[SevenNet-l3i5 (machine-learned potential)] cubic RbPbI3 (Pm-3m) (remark: without LO-TO splitting): highest phonon wavenumber at q = 0 (without LO–TO splitting) = 69 cm^-1
[PBE+U] F12MnNi3Rb4 (R-3m, No. 166): formation energy per atom = -2.74 eV per atom
[DFT (LDA)] As2In5PSb2 (R3m, No. 160), +2% biaxial strain in the (0001) plane: average volume per atom = 30.5 Å³ per atom
[DFT (PBEsol)] AlIrRuTi (P4mm, No. 99): formation energy per atom = -0.88 eV per atom
[DFT (r2SCAN)] FeSbO4 (Cmmm), -1.2% uniaxial strain along [010]: unit-cell edge length a = 6.450 angstrom, b-axis lattice constant = 6.615 angstrom, lattice constant c = 3.097 angstrom, mass density = 6.073 g/cc, mean distance to the closest neighbouring atom = 1.982 angstrom, minimum first-shell distance around Sb = 1.958 angstrom; vs lab value: unstrained FeSbO4 (rutile, P42/mnm): density = 6 g/cm³ (powder)
[DFT (LDA)] ordered Al0.5Ga1.5O3 (R3, No. 146), +3% biaxial strain in the (0001) plane: hole effective mass mh* harmonically averaged over directions = 1.581 m_0, E_strain = 24.81 meV atom⁻¹, mean biaxial stress (tension positive) = 13.83 GPa
[DFT (PBEsol)] ordered Hf0.75Zr0.25O2 (Amm2, No. 38), -1.5% biaxial strain in the (010) plane: average volume per atom = 10.7 Å³ per atom
[PBEsol0] rutile F2Zn (P42/mnm, No. 136): calculated minimum vertical band gap = 6.698 eV; vs lab value: band gap = 7.0 eV
[DFT (PBE)] rock-salt HfC (Fm-3m), -3% uniaxial strain along [001], other dimensions held (remark: without LO-TO splitting): highest phonon wavenumber at q = 0 (without LO–TO splitting) = 530 cm^-1
[PBE0] Ge2PbS3 (P-3m1, No. 164): calculated energy band gap = 1.02 eV
[DFT (r2SCAN)] Cd6S3Se2Te (Cm, No. 8), +1% biaxial strain in the (001) plane: average volume per atom = 28.2 Å³ per atom
[Tersoff (force field)] GeSi3 (R3m): average volume per atom = 20.6 Å³ per atom
[GLLB-SC] perovskite CdCsF3, +2.4% uniaxial strain along [001]: calculated energy band gap = 6.24 eV
[DFT (PBEsol)] HfTiN2 (P4/mmm), -1.5% biaxial strain in the (001) plane: average volume per atom = 10.2 Å³ per atom
[PBE+D3(BJ)] B3InN3Sb (Pmm2, No. 25): average volume per atom = 19.5 Å³ per atom
[DFT (PBEsol)] ordered Sn0.5Si0.5O2 (P21, No. 4), -0.75% uniaxial strain along [001] (remark: doubtful): hole effective mass mh* harmonically averaged over directions = 5.774 m_0